r2SCAN run on Ir₂Rh (Immm), Rh-site Co (CoRh), sublattice concentration 1/9 (remark: doubtful) finished: net spin magnetisation per cell = 2.466 μB
PBEsol run on V₂Pt₉Au (P4/mmm), Pt-site Co (Co_Pt) (site 4 of 4), sublattice concentration 1/18 (remark: doubtful) finished: net spin magnetisation per cell = 1.624 μB
r2SCAN+rVV10 run on monoclinic ZnMoO₄, Zn-site Fe (FeZn), sublattice concentration 1/4 finished: net spin magnetisation per cell = 4 μB, max. atomic spin moment ms = 3.570 μB
r2SCAN run on Y₃MoO₆ (R3̄), Y-site Ti (TiY), Ti doping level: 8.33% (remark: doubtful) finished: net spin magnetisation per cell = 11 μB, max. atomic spin moment ms = 1.954 μB